Within GGA-PBEsol, a film, in (100) orientation, of Ni$_{2}$MnGa (approximately 8 Å in thickness, {110}-oriented in the parent tetragonal frame, tungsten in place of the outermost manganese) is found to have an electron work function of 4.8 eV.

Within revPBE, the (1 1 1) facet of CaF2-type platinum dialuminide (6.8 Å thick film) is found to have an electron work function of 3.9 eV.

Within GGA-PBE, a film, in (010) orientation, of CoNiSi$_{2}$ (roughly 12 angstroms thick, using the ordered phase's crystallographic axes, outermost cobalt atoms replaced by platinum) is found to have an electron work function of 4.6 eV.

Within GGA-PBE, the (0 1 0) facet of PtNiGeSi (P2$_{1}$/m, monoclinic) (7.2 Å thick film) is found to have an electron work function of 4.7 eV.

Within DFT-LDA, an atomically thin sheet of MoReS$_{4}$ (Pm, monoclinic) (1 layer thick) is found to have an electron work function of 4.8 eV.

The (100) surface of ZrTa2Ga9 (C2/m) (20.7 Å film) was studied in DFT-LDA, where its electron work function equals 4.3 eV.

The (010) surface of Fe2Co (Fmmm) (7.9 Å film) was studied in AM05, where its electron work function equals 4.6 eV.

Within DFT-LDA, the (0 0 1) facet of body-centered tetragonal indium metal (13.6 Å thick film) (remark: doubtful) is found to have an electron work function of 4.2 eV. As measured, In (tetragonal, I4/mmm) has a work function of 4.12 eV.